Calculations on gallium diffusion via vacancies in MoN (No. 62) (replacing molybdenum, paired with a molybdenum vacancy, with b < c < a) with DFT (r2SCAN) (remark: a structure wasn't relaxed in its final electronic state) yield a QB(Ga, TS) from Bader charge analysis of 1.60 e, a m_Ga at the TS of 0.01 Bohr magnetons, a saddle-point relaxation volume of -1.2 Å³ and a minimum Ga-N distance at the transition state of 2.06 Å.

With LAK ΔSCF on r2SCAN geometries, we obtain for an O atom (neighbours In at 2.05 Å (which has 5 O), Zn at 2.16 Å (5 O), In at 2.28 Å (6 O), In at 2.29 Å (6 O)) in a-InGaZnO (In:Ga:Zn = 2:1:3) (undefected host, quenched structure no. 6) (remark: not checked against measurements; a learned potential made the glass) a ΔEB(O 1s) with respect to the pristine-film O average of -0.59 eV.

With DFT (r2SCAN), we obtain for an O atom (bonded to 3 In; 3.87 Å from the defect) at an O vacancy (charge +2; the missing O was bonded to 1 In and 2 Ga; nearest metals Ga at 2.6 Å, In at 2.7 Å, In at 2.9 Å, Ga at 2.9 Å and Ga at 3.5 Å) in amorphous indium gallium oxide with an atomic In:Ga ratio of 2:1 (remark: not checked against measurements; a learned potential made the glass; includes a lasting rearrangement of the glass; without the cell's charged background, about 0.2 eV higher per unit of positive charge; with the core hole its sign may differ) an initial-state oxygen 1s core-electron binding energy minus its mean value in the film without defects of 0.10 eV and an initial-state O 1s core-level binding energy shift relative to the same atom in the defect-free structure of -0.08 eV.

With r2SCAN+rVV10 with HSE06 band edges, we obtain for C_Cd in ordered Mg0.75Cd0.25Te (No. 215) (ordered phase of the alloy) a zero-phonon line energy E_ZPL for capture of an electron by the defect with charge +1 of 1.83 eV, a structural relaxation energy after a defect of charge +1 captures an electron of 0.35 eV, an average phonon energy ⟨ħω⟩ for electron trapping at a defect of charge +1 of 23 meV, a lower-bound Huang-Rhys factor for capture of an electron by the defect with charge +1 of 15.1, a classical electron capture barrier ΔEb (initial charge +1) of 1.57 eV and a PL FWHM (300 K, electron capture, initial charge +1) of 0.33 eV.

Calculations on Si on Ti's site paired with one Ti vacancy in Ti5Si3 (P63/mcm) with RPBE (remark: the same calculation in r2SCAN missed its lab check on diffusion in compounds; a lower path may exist; uses lower magnetic states in which it wasn't relaxed; the path runs obliquely to this direction) yield a migration energy along the c axis of 1.64 eV and a Q∥c (formation plus migration), stoichiometric crystal at 300 °C of 7.31 eV.

With r2SCAN+rVV10//rev-vdW-DF2, we obtain for the reaction Ti(CH3)Cl3* → Ti(CH2)Cl3* + H* on Si-terminated C54-TiSi2(111) precovered with 5.9 I per nm² (1.36 nm² cell) (remark: the same calculation in rev-vdW-DF2 missed its lab check on clean surfaces' barriers; an adsorbed state may be short-lived; the layer has a lower arrangement that the search missed; the surface itself rearranges) an activation energy from the adsorbed reactant of 1.92 eV.

With rev-vdW-DF2, we obtain for atomic H on Cp-precovered Ir(111) (1.2 Cp/nm²) (in-plane cell area 1.61 nm²) a q_Bader(ads) of -0.09 e, a ΔWF on adsorption of 0.00 eV and a harmonic ν_max of the adsorbate of 2103 cm⁻¹.

With optB88-vdW//rev-vdW-DF2, we obtain for the reaction Ru(OH)* → RuO* + H* on Al/Ru-terminated RuAl(110) (remark: this method puts whole depositions too far uphill) a reaction energy relative to isolated adsorbed species, without coadsorbate interactions of 0.01 eV.